First-principles data

TmCr4Al8 (space group I4/mmm) | r2SCAN | K0 99 GPa
GeBi2Po4 (space group R-3m) | r²SCAN+rVV10 | mh* (ab plane) 0.096 mₑ | hole mass parallel to the c-axis 0.18 mₑ
TmIr3B2 (space group P6/mmm) | r2SCAN | shear modulus G 136 GPa | elastic modulus 350 GPa | Poisson's ratio (μ) 0.28 | density ρ 16.1 g/cm³ | bulk modulus (K) 269 GPa | A^U 0.38
orthorhombic ZrMo2O8 | r2SCAN | K0 58 GPa; vs experiment: ZrMo2O8 (α, P-31c): bulk modulus = 17 GPa
La4AuSe3 (space group #13) | r²SCAN+rVV10 | ρλ product along the least favorable axis 48.7 ×10⁻¹⁶ Ω m²
Y2Cu4AgGa3 (space group #115) | r2SCAN | reflection dip wavelength λ_dip 420 nm | reflectance at the dip minimum 33 %
Ba2MgSbAs (space group #36) | r²SCAN+rVV10 shifted to the HSE06 gap | refractive index na at 589 nm 3.85 | refractive index nb at 589 nm 3.62 | index of refraction for c-polarized light (589 nm) 3.66
Pd3Bi2Sb2 (space group #12) | r2SCAN | shortest Pd–Sb bond length 2.72 angstrom | shortest Pd–Bi bond length 2.78 angstrom
MnPa2S6 (space group #58) | r²SCAN+rVV10 | electron density-of-states effective mass 9.8 mₑ | effective conduction band density of states (300 K) 7.7e+20 cm⁻³ | energy separation to the next conduction band of the same spin 0.00 eV | effective mass of holes 6.7 mₑ | density-of-states mass md* for holes 8.9 mₑ | NV (300 K) 6.6e+20 cm⁻³
SrMgAu2Ge2 (space group #164) | r2SCAN | Sr 4d partial density of states at the Fermi level per eV per Sr atom 0.46 | Au 5d partial density of states at the Fermi level per eV per Au atom 0.11 | Ge 4s partial density of states at the Fermi level per eV per Ge atom 0.025 | Ge 4p partial density of states at the Fermi level per eV per Ge atom 0.56
PaNI (space group #166) | r²SCAN+rVV10 | electron density-of-states effective mass 9.9 mₑ | effective conduction band density of states (300 K) 7.8e+20 cm⁻³ | energy separation to the next conduction band of the same spin 0.08 eV | effective mass of holes 10 mₑ | density-of-states mass md* for holes 20 mₑ | NV (300 K) 2.2e+21 cm⁻³
WC-type CrC (space group #187) | r2SCAN | reflection dip wavelength λ_dip 470 nm | reflectance at the dip minimum 56 %
Y2Cu3 (space group #63) | r2SCAN | CIE L* 84 | CIELAB a* (+ red, − green) -1 | CIELAB b* 22 | C* (CIELAB color) 22
K2TlInBr6 (space group R3) | HSE06 | theoretical minimum direct energy gap 3.35 eV | theoretical E_gap with SO coupling 2.90 eV | theoretical spin-orbit-corrected direct band-gap energy 3.26 eV
Fe2ZrI8 (space group #12) | r²SCAN+U+rVV10 | net magnetic moment μ 0.00 μB/atom
LaNiCuGaSn (space group #129) | r2SCAN | magnitude of CQ(Ni) 5.14 MHz | Ni NQR frequency ν_NQR (highest line) 2.57 MHz | electric field gradient Vzz at Cu 1.28 ×10²¹ V/m² | EFG asymmetry (Cu) 0.00 | magnitude of CQ(Cu) 6.83 MHz | Cu NQR frequency ν_NQR (highest line) 3.42 MHz
YCuAgSi2 (space group #119) | r2SCAN | ε2 at 0.5 eV excluding the intraband (Drude) term 15 | ε2 at 0.75 eV excluding the intraband (Drude) term 37 | ε2 at 1 eV excluding the intraband (Drude) term 27 | ε2 at 1.25 eV excluding the intraband (Drude) term 19 | ε2 at 1.5 eV excluding the intraband (Drude) term 19 | ε2 at 2 eV excluding the intraband (Drude) term 16
RbTlO2 (space group #166) | r2SCAN | per-atom electron population of the occupied O(2p) states 5.0 | VBM-referenced center of mass of the occupied O 2p partial DOS -1.39 eV
Fe6Pd5Pt (space group #71) | HSE06 | theoretical band gap 0.00 eV
Ba2CdRuO6 (space group #12) | r2SCAN | ρλ product along the least favorable axis 41.4 ×10⁻¹⁶ Ω m² | current spin polarisation P 100 %
RbTlAg2Cl6 (space group #146) | r²SCAN+rVV10 | mean atomic volume 26.7 Å³/atom
Ba4AuGa (space group #15) | r2SCAN | mean atomic volume 43.6 Å³/atom
Sn5S2Br6 (space group #12) | r²SCAN+rVV10 | enthalpy of formation -0.72 eV atom⁻¹
CaLaMnMoO6 (space group #7) | r²SCAN+U | paramagnetic Curie–Weiss temperature -30 K
fcc Y (space group #225) | r2SCAN | real part of the dielectric function at 633 nm -4.0 | imaginary part of the relative permittivity at 633 nm 17
Hf5TiRu4 (space group P4/mmm) | r2SCAN | Bader partial charge averaged over Hf sites 1.26 e | Bader partial charge averaged over Ti sites 0.26 e | Bader partial charge averaged over Ru sites -1.64 e
Cu3Ni4ZrO12 (space group #204) | r²SCAN+U | d ln M/d ln V 1.04 | bulk modulus (K) 222 GPa
NbV2Al (space group #225) | r2SCAN | enthalpy of formation -0.34 eV atom⁻¹
BaNp(PO4)2 (space group #15) | r2SCAN | energy separation to the next valence band of the same spin 0.00 eV
YbPdAl (space group #62) | r2SCAN | real part of the dielectric function at 633 nm -4.3 | imaginary part of the relative permittivity at 633 nm 19
YNiZn2 (space group Cmcm) | r2SCAN | mean atomic volume 16.7 Å³/atom
W2PdPt8 (space group C2/m) | r2SCAN | average interband contribution to Im(ε) in the 800–2500 nm range 76